{"formula": "ordered In0.5Al0.5P", "sg": "P-4m2", "case": "Ru substituting for Al", "xc": "r2SCAN", "remark": "this charge state isn't settled", "Bader charge on Ru for defect charge state q = -1 [e]": 0.21, "Bader charge on Ru for defect charge state q = -2 [e]": 0.14}